DFT results

At the r2SCAN meta-GGA level, an O atom (bonded to 1 In, 1 Ga and 1 Zn; 3.44 Å from the defect) at an O vacancy (charge +2; the missing O was bonded to 1 In, 1 Ga and 2 Zn; nearest metals Zn at 1.5 Å, Ga at 2.3 Å, In at 2.4 Å, Ga at 3.2 Å and Zn at 3.3 Å) in low-density amorphous InGaZnO4 (5.53 g/cm³) (remark: such values missed their lab check; a learned potential made the glass) shows a NQCC C_Q for ¹⁷O of 5.78 MHz and a quadrupole asymmetry parameter η of 0.32.